Computed values

monoclinic HfO2 (P21/c), Ca on Hf's site next to Zr on Hf's site / DFT-HSE06 (remark: the host may rearrange around Ca_Hf–Zr_Hf(0)) / (2-/0) defect level above the top of the valence band 1.21 eV / (2-/0) defect level below the bottom of the conduction band 4.48 eV